crystal	case	functional	remark	²⁹Si HFC Axx (principal value of smallest magnitude) [MHz]	intermediate-magnitude principal value of the ²⁹Si hyperfine tensor [MHz]	silicon-29 hyperfine interaction along the principal axis of strongest coupling [MHz]
Si-I	nearest-neighbor S_Si–C_i pair, charge +1, spin 1/2, about Cs symmetry, nucleus: Si with 1 C at 1.89 Å and 3 Si at 2.35 to 2.43 Å, 1.89 Å from the atom with the most spin	hybrid DFT (HSE06)	the isotropic part lacks core polarization	30.7	30.7	33.5
4H-SiC	B_C, 4H polytype, charge +1, spin 1, on the quasi-cubic site of C, about Cs symmetry, nucleus: Si with 3 C at 1.87 to 1.88 Å and 1 B at 2.01 Å, 2.01 Å from the atom with the most spin	hybrid DFT (HSE06)	the ground state is unsure; the isotropic part lacks core polarization	13.4	14.0	-14.2